Simulation summary

amorphous Ga2O3, Ga atom (with a share of the trapped electrons; neighbours O at 1.84, 1.88 and 1.95 Å; nearest metal Ga at 2.42 Å; 2.97 Å from the defect) at interstitial H (charge -1; as a hydroxyl; nearest metals Ga at 2.4 Å, Ga at 2.5 Å, Ga at 2.8 Å, Ga at 3.0 Å and Ga at 3.0 Å) | HSE06 ΔSCF on r²SCAN geometries (remark: not checked against measurements; a learned potential made the glass; metals trap two of the electrons; includes a lasting rearrangement of the glass; without the cell's charged background, about 0.2 eV higher per unit of positive charge) | Ga 2p core-level binding energy shift relative to the Ga average in the defect-free film: -0.06 eV
amorphous Ga-Zn oxide (Ga:Zn = 2:1), Ga atom (with a share of the trapped electrons; neighbours O at 1.81, 1.96 and 1.99 Å; nearest metal Ga at 2.59 Å; 1.46 Å from the defect) at an O vacancy with one H 2.8 Å away (charge -1; as H on metal; the missing O was bonded to 2 Ga and 1 Zn; the metals nearest to the vacant site are Ga at 1.5 Å, Ga at 1.5 Å, Zn at 2.6 Å, Ga at 3.5 Å and Zn at 3.5 Å) | LAK ΔSCF on r²SCAN geometries (remark: not checked against measurements; a learned potential made the glass; metals trap two of the electrons; without the cell's charged background, about 0.2 eV higher per unit of positive charge) | Ga 2p core-level binding energy shift relative to the Ga average in the defect-free film: -0.52 eV
amorphous oxide of Ga and Zn in the atomic ratio 5:1, Ga atom (neighbours O at 1.87, 1.94, 1.95 and 1.97 Å; H at 1.74 Å; nearest metal Ga at 2.94 Å; 1.74 Å from the defect) at an O vacancy holding one H (charge +1; as H on metal; the missing O was bonded to 3 Ga; nearest metals Ga at 1.8 Å, Ga at 1.8 Å, Ga at 2.0 Å, Zn at 2.9 Å and Ga at 3.0 Å) | LAK ΔSCF on r²SCAN geometries (remark: not checked against measurements; a learned potential made the glass; without the cell's charged background, about 0.2 eV higher per unit of positive charge) | Ga 2p core-level binding energy shift relative to the Ga average in the defect-free film: 0.11 eV